Formula & Case & Functional & Remark & Transition level above valence band of 4H-SiC (0/-1) [eV] & Transition level above valence band of 4H-SiC (0/-2) [eV] \\
\hline
O vacancy with added NH near the interface of SiO2 on the polar faces of 4H-SiC & 0.7 Å into a-SiO₂ from interface 2, SiO₂/4H-SiC(0001̄) (C face) & TASK & one site in one model; one charge is only metastable; its rebonding leaves an atom further out short of a bond; the same calculation in HSE06 missed its lab check & 3.80 & 3.23 \\